Compound, Symmetry, System, Functional, Result
BaDyCuTe3, Cmcm, -, r2SCAN, bulk elastic modulus 39 GPa
Sc3SiN2, P63/mmc, -, HSE06, theoretical band-gap energy 0.00 eV
orthorhombic TiGaSi(1 5 1) slab, "Cmcm, no. 63", -, RPBE, DFT (RPBE) adsorption energy for N* -1.04 eV
LiPd2Be, Fm-3m, (110) surface, r2SCAN, work function φ 3.85 eV
triclinic Li12Fe3Sn(HPO4)4(PO4)4, "P-1, no. 2", -, r2SCAN+U, formation enthalpy -2.30 eV atom⁻¹
trigonal La8Ti8Sb7PO48, "P312, no. 149", -, HSE06, theoretical band-gap energy 4.57 eV
tetragonal Ni4In(1 2 1) slab, "I4/m, no. 87", -, r2SCAN, surface energy per unit area 1.55 J/m²
Mg2ZnSe2S, Cmc21, -, r2SCAN+rVV10, mass per unit volume 3.56 g/cc; energy relative to the most stable decomposition products 46 meV atom⁻¹; cohesive energy per atom 3.59 eV atom⁻¹
cubic ordered Ge0.875Si0.125, "P-43m, no. 215", -, r2SCAN, formation enthalpy 0.00 eV atom⁻¹
tetragonal Fe4Ni5, "P4/mmm, no. 123", -, r2SCAN, mass per unit volume 8.57 g/cc; energy relative to the most stable decomposition products 0 meV atom⁻¹; cohesive energy per atom 4.77 eV atom⁻¹; total density of states (TDOS) at E_F 0.50 per eV per atom
monoclinic Mg7Tl5, "C2/m, no. 12", -, r2SCAN+rVV10, mass per unit volume 6.95 g/cc; energy relative to the most stable decomposition products 41 meV atom⁻¹; cohesive energy per atom 2.05 eV atom⁻¹; total density of states (TDOS) at E_F 0.37 per eV per atom
CuHgInTe3, I-42d, -, r2SCAN, magnetic moment per atom 0.00 μB/atom